amorphous Ta2O5 with 4.7 OH per nm², bis(ethylcyclopentadienyl)ruthenium adsorbed on a full inhibitor layer of butanethiol (bound by BuSH + OH* → C4H9S* + H2O; 3.1 per nm²), less one molecule per cell,, 1.27 nm² cell, gas at 10 Pa by transition-state theory on ωB97M-V//r2SCAN+rVV10 (remark: not checked against measurements; one patch of a glass that a learned potential made; the slab has a lower form; with estimated vibrations) → log10(θ) at adsorption-desorption equilibrium for the intact molecule, 250 °C, reactions ignored -0.4
W(110) (clean surface), MoO2Cl2 adsorbed on a full inhibitor layer of butylphosphonic acid (bound by BuPO3H2 → PC4H10O3* + ½ H2; 5.4 per nm²), A = 1.48 nm², P = 10 Pa by transition-state theory on optB88-vdW//r2SCAN+rVV10 (remark: not checked against measurements; the adsorbed precursor is ionized, so this holds only at about one per cell; with estimated vibrations) → log10(θ) at adsorption-desorption equilibrium for the intact molecule, 400 °C, reactions ignored -4.9
bare Co(0001), HfCl4 adsorbed on a full inhibitor layer of butanethiol (bound by BuSH → C4H9S* + ½ H2; 6.1 per nm²), less one molecule per cell,, 1.47 nm² cell, gas at 10 Pa by transition-state theory on optB88-vdW//r2SCAN+rVV10 (remark: not checked against measurements; with estimated vibrations) → log10(θ) at adsorption-desorption equilibrium for the intact molecule, 250 °C, reactions ignored -7.8
m-ZrO₂(-111) hydroxylated with 4.5 bridging OH nm⁻², H2O adsorbed on a full inhibitor layer of bis(dimethylamino)dimethylsilane (bound by SiMe2(NMe2)2 + H* → SiC4H12N* + C2H7N; 2.3 per nm²), A = 1.33 nm², P = 10 Pa by transition-state theory on HSE06-D3(BJ)//r2SCAN+rVV10 (remark: r2SCAN+rVV10 missed its lab check on layers' densities and losses) → log10(θ) at adsorption-desorption equilibrium for the intact molecule, 250 °C, reactions ignored -3.7
Cu₂O(100) surface bearing 5.6 bridging OH groups per nm², representing the native oxide of copper, (dimethylamino)trimethylsilane adsorbed, A = 1.43 nm², P = 10 Pa by transition-state theory on r2SCAN+rVV10 (remark: not checked against measurements) → log10(θ) at adsorption-desorption equilibrium for the intact molecule, 250 °C, reactions ignored -4.9
amorphous TiO2 with 4.1 OH per nm², tricarbonyl(trimethylenemethane)ruthenium adsorbed on a full inhibitor layer of (dimethylamino)trimethylsilane (bound by SiMe3(NMe2) + H* → SiC3H9* + C2H7N; 3.4 per nm²), less one molecule per cell,, 1.46 nm² cell, gas at 10 Pa by transition-state theory on optB88-vdW//r2SCAN+rVV10 (remark: not checked against measurements; one patch of a glass that a learned potential made; with estimated vibrations) → log10(θ) at adsorption-desorption equilibrium for the intact molecule, 250 °C, reactions ignored -7.1
Mo(110) (clean surface), MoOF4 adsorbed on a full inhibitor layer of aniline (bound by aniline → C6H6N* + ½ H2; 2.6 per nm²), less one molecule per cell,, A = 1.54 nm², P = 10 Pa by transition-state theory on optB88-vdW//r2SCAN+rVV10 (remark: not checked against measurements; with estimated vibrations) → log10(θ) at adsorption-desorption equilibrium for the intact molecule, 400 °C, reactions ignored 0.0
Cu(111) (clean surface), bis(ethylcyclopentadienyl)ruthenium adsorbed on a full inhibitor layer of 1-hexyne (bound by BuCCH → C6H9* + ½ H2; 6.1 per nm²), less one molecule per cell,, A = 1.48 nm², P = 10 Pa by transition-state theory on rev-vdW-DF2//r2SCAN+rVV10 (remark: not checked against measurements; with estimated vibrations) → log10(θ) at adsorption-desorption equilibrium for the intact molecule, 250 °C, reactions ignored -9.2
non-crystalline Si₃N₄ with 4.3 surface NH₂ and 4.3 surface NH per square nanometer, 1-hexene adsorbed, A = 1.16 nm², P = 10 Pa by transition-state theory on r2SCAN+rVV10 (remark: not checked against measurements; one patch of a glass that a learned potential made; the slab has a lower form) → log10(θ) at adsorption-desorption equilibrium for the intact molecule, 250 °C, reactions ignored -7.2
Ru(0001) (clean surface), bis(2,4-dimethylpentadienyl)ruthenium adsorbed on a full inhibitor layer of aniline (bound by aniline → C6H6N* + ½ H2; 1.9 per nm²), A = 1.57 nm², P = 10 Pa by transition-state theory on optB88-vdW//r2SCAN+rVV10 (remark: not checked against measurements; with estimated vibrations) → log10(θ) at adsorption-desorption equilibrium for the intact molecule, 250 °C, reactions ignored -4.6
amorphous Al2O3 with 7.2 OH per nm², pyridine adsorbed, 1.11 nm² cell, gas at 10 Pa by transition-state theory on optB88-vdW//r2SCAN+rVV10 (remark: not checked against measurements; includes a surface proton's move; one patch of a glass that a learned potential made; the slab has a lower form) → log10(θ) at adsorption-desorption equilibrium for the intact molecule, 250 °C, reactions ignored -0.2
bare TiN(100), WCl5 adsorbed on a full inhibitor layer of butanethiol (bound by BuSH → C4H9S* + ½ H2; 5.6 per nm²), less one molecule per cell,, 1.78 nm² cell, gas at 10 Pa by transition-state theory on optB88-vdW//r2SCAN+rVV10 (remark: not checked against measurements; its electronic state is in doubt; the reference layer relaxed to a lower form; with estimated vibrations) → log10(θ) at adsorption-desorption equilibrium for the intact molecule, 400 °C, reactions ignored -7.0
amorphous SiO2 with 4.1 OH per nm², RuO4 adsorbed on a full inhibitor layer of trimethoxy(phenyl)silane (bound by SiPh(OMe)3 + H* → SiC8H11O2* + CH4O; 2.1 per nm²), less one molecule per cell,, 1.45 nm² cell, gas at 10 Pa by transition-state theory on r2SCAN+rVV10 (remark: not checked against measurements; one patch of a glass that a learned potential made; the reference layer relaxed to a lower form; the slab has a lower form; with estimated vibrations) → log10(θ) at adsorption-desorption equilibrium for the intact molecule, 250 °C, reactions ignored -6.5
bare noncrystalline HfO₂, MoO2Cl2 adsorbed on a full inhibitor layer of butanethiol (bound by BuSH → C4H9S* + H*; 0.8 per nm²), A = 1.19 nm², P = 10 Pa by transition-state theory on optB88-vdW//r2SCAN+rVV10 (remark: not checked against measurements; one patch of a glass that a learned potential made; with estimated vibrations) → log10(θ) at adsorption-desorption equilibrium for the intact molecule, 400 °C, reactions ignored 0.0
AlN(0001) with 3/4 ML NH₂ and 1/4 ML NH₃ on the top-layer Al atoms, ethanol adsorbed, A = 1.00 nm², P = 10 Pa by transition-state theory on r2SCAN+rVV10 (remark: not checked against measurements; the polar slab has an unscreened field) → log10(θ) at adsorption-desorption equilibrium for the intact molecule, 250 °C, reactions ignored -8.1
pristine NiSi(010) in the Pnma setting, where b is the smallest lattice parameter, RuO4 adsorbed, A = 1.13 nm², P = 10 Pa by transition-state theory on optB88-vdW//r2SCAN+rVV10 (remark: not checked against measurements; the adsorbed molecule has a nearly broken bond; the slab has a lower form) → log10(θ) at adsorption-desorption equilibrium for the intact molecule, 250 °C, reactions ignored 0.0